{"compound": "intermetallic MnFe2Ga3", "space_group": "Cmmm", "method": "PET-OMat-S (machine-learned potential)", "remark": "without LO-TO splitting", "maximum zone-center phonon frequency (no LO-TO splitting) [1/cm]": 297}
{"compound": "BiF5N2", "space_group": "Immm", "method": "PBEsol+D3", "remark": "doubtful: it relaxed to a cell whose proportions differ from the given one's by over 8%; without LO-TO splitting", "maximum zone-center phonon frequency (no LO-TO splitting) [1/cm]": 2311}
{"compound": "intermetallic Ca2RhNiZn", "space_group": "Imm2", "system": "P = 9 GPa", "method": "HSE06", "remark": "without LO-TO splitting", "maximum zone-center phonon frequency (no LO-TO splitting) [1/cm]": 255}
{"compound": "Cd6S2Se3Te", "space_group": "P3m1", "method": "GGA-PBEsol", "remark": "without LO-TO splitting", "maximum zone-center phonon frequency (no LO-TO splitting) [1/cm]": 281}
{"compound": "Ag2CuGeS4", "space_group": "I-4", "method": "SevenNet-l3i5 (machine-learned potential)", "remark": "without LO-TO splitting", "maximum zone-center phonon frequency (no LO-TO splitting) [1/cm]": 331}
{"compound": "wolframite-type NbO4Sc", "method": "r²SCAN", "remark": "without LO-TO splitting", "maximum zone-center phonon frequency (no LO-TO splitting) [1/cm]": 821}
{"compound": "TlAlMo2O8 (thallium aluminum molybdenum oxide)", "space_group": "P-3m1", "method": "r²SCAN", "remark": "without LO-TO splitting", "maximum zone-center phonon frequency (no LO-TO splitting) [1/cm]": 1014}
{"compound": "chalcopyrite-type CuN2P", "method": "GAM", "remark": "without LO-TO splitting", "maximum zone-center phonon frequency (no LO-TO splitting) [1/cm]": 1039}